Q: What does rev-vdW-DF2 give for subsurface C_i in Mo(100) (1.3 C atoms/nm², lowest-energy site within 2.15 Å below the surface)?
A: The height of C relative to the top atomic plane of the clean surface is -2.77 angstrom, the nearest C–Mo separation is 2.01 angstrom and the q_Bader(C) is -1.39 e.